First-principles data

LDA run on Ga2 Ge2 La1 (space group P-3m1, #164) finished: density of electronic states g(E) within roughly 0.4 eV on either side of the Fermi level = 0.328 states/eV per atom
r2SCAN run on Rh2 Si1 Ti1 (space group I4/mmm, #139), neutral silicon on the rhodium site, 32-atom host supercell finished: density of electronic states g(E) within roughly 0.4 eV on either side of the Fermi level = 0.486 states/eV per atom
HSE06 run on Pt2Te (space group C2/m), Pb substituting for Pt (8-fold site), 1 in 24 finished: density of electronic states g(E) within roughly 0.4 eV on either side of the Fermi level = 0.360 states/eV per atom
r²SCAN+SOC run on C1 Sc3 Si1 (space group Pm-3m, #221), substitutional germanium impurity at the silicon site, substitution level 1/7 finished: density of electronic states g(E) within roughly 0.4 eV on either side of the Fermi level = 0.425 states/eV per atom
PBEsol run on Co3 Fe2 Ge1 (space group P-3m1, #164), neutral cobalt on the iron site, 36-atom host supercell (remark: doubtful) finished: density of electronic states g(E) within roughly 0.4 eV on either side of the Fermi level = 0.911 states/eV per atom, spin polarization near the Fermi level = -53.77 %
PBEsol run on Rh2 Sr3 Zn1 (space group R-3c, #167), neutral zinc vacancy, 24-atom host supercell finished: density of electronic states g(E) within roughly 0.4 eV on either side of the Fermi level = 0.514 states/eV per atom
HSE06 run on Ag4 Cu1 In1 (space group Cm, #8), neutral hydrogen interstitial, 36-atom host supercell finished: density of electronic states g(E) within roughly 0.4 eV on either side of the Fermi level = 0.216 states/eV per atom
PBEsol run on B2 PdCu (space group Pm-3m, #221), substitutional silicon impurity at the copper site, 6.25% Si doping finished: density of electronic states g(E) within roughly 0.4 eV on either side of the Fermi level = 0.643 states/eV per atom
r2SCAN run on AuIn2 (space group I4/mcm) (remark: doubtful) finished: density of electronic states g(E) within roughly 0.4 eV on either side of the Fermi level = 0.313 states/eV per atom
PBEsol run on Al5 Fe1 Sc1 (space group P4/mmm, #123), substitutional molybdenum impurity at the iron site, substitution level 1/4 finished: density of electronic states g(E) within roughly 0.4 eV on either side of the Fermi level = 0.480 states/eV per atom
r2SCAN run on C2 Ge2 Nb3 Ti1 (space group P3m1, #156), neutral titanium self-interstitial, 32-atom host supercell finished: density of electronic states g(E) within roughly 0.4 eV on either side of the Fermi level = 0.421 states/eV per atom
PBEsol run on Al1 N2 Ti1 (space group I-42d, #122) finished: density of electronic states g(E) within roughly 0.4 eV on either side of the Fermi level = 0.529 states/eV per atom
HISS run on Au1 Cu5 Zn2 (space group Pbam, #55), substitutional platinum impurity at the gold site, substitution level 1/4 finished: density of electronic states g(E) within roughly 0.4 eV on either side of the Fermi level = 0.203 states/eV per atom
HSE06 run on Ta2MoAlN2 (space group P4/nmm), Ga substituting for Al, 1 in 8 finished: density of electronic states g(E) within roughly 0.4 eV on either side of the Fermi level = 0.230 states/eV per atom
rVV10 run on Ag2 Ga1 Mg6 (space group P-3m1, #164), neutral magnesium vacancy (next to 4 Ag and 10 Mg), 36-atom host supercell finished: density of electronic states g(E) within roughly 0.4 eV on either side of the Fermi level = 0.331 states/eV per atom
PBEsol run on Ga1 Pd3 Pt12 (space group P4/mmm, #123), neutral palladium on the platinum site (site 4 of 5), 32-atom host supercell finished: density of electronic states g(E) within roughly 0.4 eV on either side of the Fermi level = 1.256 states/eV per atom